Q: What does r2SCAN meta-GGA give for a freestanding NW (wire axis ∥ [100], D = 0.78 nm) of Mo<sub>3</sub>Si (trimolybdenum silicide) [Pm-3n, #223] (wire stoichiometry Mo<sub>12</sub>Si<sub>4</sub>, 16 atoms in the 1D unit cell) (remark: not checked against measurements; magnetic here, unlike the bulk, perhaps spuriously)?
A: The energy per atom relative to the bulk crystal at 0 K is 1.459 eV/atom and the energy relative to bulk, normalised to the nominal surface area (T = 0 K) is 3.12 J/m^2.

Task: estimate the r2SCAN meta-GGA result for a freestanding 3.07 nm thick membrane with (100) surface orientation, made of CoSi (cobalt monosilicide) [P2<sub>1</sub>3, #198] (56 atomic planes, top and bottom Co/Si-terminated and truncated 1.32 Å above the next Co/Si plane) (remark: not checked against measurements; magnetic here, unlike the bulk, perhaps spuriously).
Answer: energy per atom relative to the bulk crystal at 0 K 0.111 eV/atom and energy relative to bulk, normalised to the nominal surface area (T = 0 K) 2.60 J/m^2

Q: What does r2SCAN meta-GGA give for a freestanding NW (wire axis ∥ [010], D = 0.81 nm) of Ni<sub>2</sub>Si (dinickel silicide) [Pnma, #62] (wire stoichiometry Ni<sub>12</sub>Si<sub>6</sub>, 18 atoms in the 1D unit cell) (remark: not checked against measurements; partly reconstructed from the ideal cut)?
A: The energy per atom relative to the bulk crystal at 0 K is 0.758 eV/atom and the energy relative to bulk, normalised to the nominal surface area (T = 0 K) is 2.31 J/m^2.

Q: What does r2SCAN meta-GGA give for a freestanding 1.1 nm thick membrane with (111) surface orientation, made of OsSi (osmium monosilicide) [Pm-3m, #221] (13 atomic planes thick, silicon outermost on each side) (remark: not checked against measurements)?
A: The formation energy per atom relative to the bulk compound at 0 K (chemical potential of excess atoms taken from silicon in the diamond structure) is 0.214 eV/atom and the E<sub>excess</sub>/A<sub>nominal</sub> at 0 K (surplus atoms vs. diamond Si) is 1.49 J/m^2.

Q: What does r2SCAN meta-GGA give for a freestanding NW (wire axis ∥ [110], D = 0.48 nm) of Al<sub>3</sub>Hf [I4/mmm, #139] (Al3Ti-type (D022), 6 atoms per axial period, composition Al<sub>4</sub>Hf<sub>2</sub>) (remark: not checked against measurements; partly reconstructed from the ideal cut; magnetic here, unlike the bulk, perhaps spuriously)?
A: The excess energy with respect to bulk at 0 K with metallic hafnium as the reference for surplus atoms is 1.713 eV/atom and the surface energy per nominal area at 0 K (excess atoms referenced to Hf metal) is 1.96 J/m^2.

Q: What does PBEsol on rescaled r2SCAN geometries give for a freestanding NW (wire axis ∥ [100], D = 0.94 nm) of PtAl<sub>2</sub> (platinum dialuminide) [Fm-3m, #225] (wire stoichiometry Al<sub>16</sub>Pt<sub>8</sub>, 24 atoms in the 1D unit cell) (remark: not checked against measurements)?
A: The energy per atom relative to the bulk crystal at 0 K is 0.767 eV/atom and the energy relative to bulk, normalised to the nominal surface area (T = 0 K) is 1.69 J/m^2.

Task: estimate the r2SCAN meta-GGA result for a freestanding 0.42 nm thick membrane with (10-10) surface orientation, made of Al<sub>3</sub>Ni<sub>2</sub> [P-3m1, #164] (4 atomic planes thick, aluminum outermost on each side) (remark: not checked against measurements).
Answer: excess energy with respect to bulk at 0 K with metallic aluminum as the reference for surplus atoms 0.625 eV/atom and surface energy per nominal area at 0 K (excess atoms referenced to Al metal) 1.54 J/m^2

Q: What does DFT (PBEsol) give for a freestanding NW (wire axis ∥ [100], D = 2.11 nm) of CoAl (cobalt monoaluminide) [Pm-3m, #221] (wire stoichiometry Al<sub>44</sub>Co<sub>44</sub>, 88 atoms in the 1D unit cell) (remark: not checked against measurements)?
A: The energy per atom relative to the bulk crystal at 0 K is 0.376 eV/atom and the energy relative to bulk, normalised to the nominal surface area (T = 0 K) is 2.83 J/m^2.

Task: estimate the r2SCAN on rescaled PBEsol geometries result for a freestanding 1.4 nm thick membrane with (111) surface orientation, made of Ni (nickel) [Fm-3m, #225] (7-atomic-layer-thick film) (remark: not checked against measurements).
Answer: energy per atom relative to the bulk crystal at 0 K 0.196 eV/atom and energy relative to bulk, normalised to the nominal surface area (T = 0 K) 2.09 J/m^2

Task: estimate the r2SCAN meta-GGA result for a free-standing 0.67 nm thick (100) film of TaC [Fm-3m] (3 atomic layers) (remark: not checked against measurements).
Answer: energy per atom relative to the bulk crystal at 0 K 0.339 eV/atom and energy relative to bulk, normalised to the nominal surface area (T = 0 K) 1.63 J/m^2

Q: What does r2SCAN meta-GGA give for a free-standing 1.47 nm thick (0001) film of Ta2N [P-3m1] (9 atomic layers, both faces Ta-terminated and cut 1.26 Å above the next N layer) (remark: not checked against measurements)?
A: The energy per atom relative to the bulk crystal at 0 K is 0.351 eV/atom and the energy relative to bulk, normalised to the nominal surface area (T = 0 K) is 3.09 J/m^2.

Q: What does RPBE on rescaled r2SCAN geometries give for a freestanding 1.88 nm thick membrane with (101) surface orientation, made of Al<sub>3</sub>Os<sub>2</sub> [I4/mmm, #139] (31-atomic-layer slab with two Al-terminated surfaces, each cleaved 0.59 Å above the underlying Al layer) (remark: not checked against measurements)?
A: The excess energy with respect to bulk at 0 K with metallic aluminum as the reference for surplus atoms is 0.146 eV/atom and the surface energy per nominal area at 0 K (excess atoms referenced to Al metal) is 1.57 J/m^2.